Simulation summary

When randomly placed Si vacancies in NiSi in Pnma (6.2 per 100 lattice sites, or 12% of the Si sites, atoms at rest, averaged over directions) is calculated with r²SCAN + Kubo-Greenwood on PBEsol geometries (remark: not checked against measurements; many defects may have changed form on relaxing; a cell changed shape, which a film might not allow), the residual (zero-temperature) resistivity is 91.7 μΩ·cm and the residual resistivity per unit defect concentration is 15 μΩ cm per % of sites.

We ran PBEsol + Kubo-Greenwood on V randomly substituted for Si in VSi2 in P6_222, No. 180 (c = 12.2/100 per lattice site, or 18% relative to Si sites only, static ions, directional average) (remark: not checked against measurements; the host has few or slow carriers, so it may be off severalfold) and found that its residual (zero-temperature) resistivity is 201 μΩ·cm and its residual resistivity per unit defect concentration is 17 μΩ cm per % of sites.